We ran r2SCAN+rVV10 on Re2Te3S (P-1) and found that its density is 9.08 g/cm³, its energy above competing phases is 38 meV/atom and its cohesive energy is 4.70 eV/atom.